First-principles data

TiPtCu2 (Pm) by r2SCAN meta-GGA -> ρ_calc 11.39 g/cm^3, atomisation energy per atom 5.05 eV/atom, N(EF) 0.299 per eV per atom
monoclinic Ti2RuO (P21/m) by r2SCAN meta-GGA -> ρ_calc 6.92 g/cm^3, energy relative to competing phases 89 meV per atom, atomisation energy per atom 6.36 eV/atom, N(EF) 0.29 per eV per atom